Calculated properties

GaAl2C (gallium aluminum carbide) (P6_3/mmc) | AM05 | average volume per atom 13.3 Å³ per atom
CsRbLa2O4 (cesium rubidium lanthanum oxide) (P-6m2), -3% uniaxial strain along [1-100], other dimensions held | DFT (PBEsol) | calculated minimum direct band gap 2.975 eV
ZnCdHg3S2Te3 (Pm), +1% biaxial strain in the (001) plane | SOGGA | strain energy Es 1.362 meV per atom | ⟨σ∥⟩ (tension positive) 0.814 GPa
CsIBr6 (C2/m) | DFT-LDA (remark: doubtful) | CBM effective mass 0.39 mₑ
Sr2Pd4As3Pb (P-4m2), -2.25% biaxial strain in the (110) plane, other dimensions held | DFT (PBEsol) | calculated band gap Eg 0.00 eV
VMnIrRh intermetallic (Pmmm), +3% biaxial strain in the (001) plane | DFT (PBEsol) (remark: doubtful) | longest center-to-vertex distance in the Mn coordination polyhedron 2.692 Å | strain perpendicular to the (001) plane -3.006 %
HfRuGe (Pnma), +1% biaxial strain in the (100) plane, other dimensions held | SOGGA | density of states N(E) averaged over approximately EF ± 0.4 eV 0.434 states/eV per atom
Nb12InAl3 intermetallic (Pmmm), -1.5% uniaxial strain along [010] | vdW-DF-C09 | density of states N(E) averaged over approximately EF ± 0.4 eV 1.230 states/eV per atom